Calculated properties

formula  space group  theory  electron density-of-states effective mass [m₀]  effective conduction band density of states (300 K) [per cm³]  energy difference from the first conduction band to the next with the same spin [eV]  effective mass of holes [m₀]  mdh* [m₀]  valence-band effective DOS at 300 K [per cm³]
Cs2HgMnBr6  Fm-3m  r2SCAN+U+rVV10  0.20  2.3e+18  1.73  0.50  1.2  3.2e+19